DFT results

Compound & System & Functional & Remark & log₁₀ of uptake rate on oxidized Cu over SiO2 (lower limit, 150 °C) & log₁₀ of uptake rate on oxidized Cu over SiO2 (lower limit, 250 °C) & log₁₀ of uptake rate on oxidized Cu over SiO2 (lower limit, 350 °C) \\
\hline
Cu2O(100) with 5.6 bridging OH per nm² (a model of copper's native oxide) versus amorphous SiO2 with 4.1 OH per nm² & initial uptake of (1,3-cyclohexadiene)(p-cymene)ruthenium with no inhibitor, precursor at 10 Pa & transition-state theory on r2SCAN+rVV10 (no better than guessing on published processes) & this method missed its lab check on sticking probabilities; first steps on ideal surfaces, not a film's selectivity; one patch of a glass that a learned potential made; the limits are for a further step that takes 1 s or no time; the slab has a lower form; this approach missed its lab check on selectivity; uptake on SiO2 may be too low; uptake on oxidised Cu is rough & -6.9 & -5.4 & -4.3 \\